First-principles data

Compound & System & Theory & Length of the new Si-F bond in the product [Å] \\
\hline
hydrogen-terminated silicon (110) with one Si-H bond per top-layer atom & etch step (*Si)(*SiH)2Si• + COF2(g) → (*Si)(*SiH)2SiF + COF(g) (the dangling bond taking F from COF2), 1.25 nm² cell & r2SCAN+rVV10 & 1.62 \\